We ran PBEsol ΔSCF on r2SCAN geometries on B on Si's site next to P on Si's site in 4H-SiC (space group P63mc) (4H polytype, charge 0, on the Si site with 4 C at 1.89 to 1.90 Å and the Si site with 4 C at 1.88 to 1.89 Å, atom: P with 4 C at 1.82 to 1.84 Å, part of the defect) (remark: such values missed their lab check, which had only other elements) and found that its P 2p XPS chemical shift vs. P on the Si site (q = +1) is -0.50 eV.
We ran PBEsol ΔSCF on r2SCAN geometries on a P-on-In antisite defect in zinc-blende InP (space group F-43m, No. 216) (charge 0, atom: P with 3 In at 2.52 Å, 2.3 Å from the defect) (remark: such values missed their lab check, which had only other elements; one k-point can split like atoms by about 0.3 eV) and found that its ΔEB(P 2p) relative to the perfect crystal is -0.54 eV.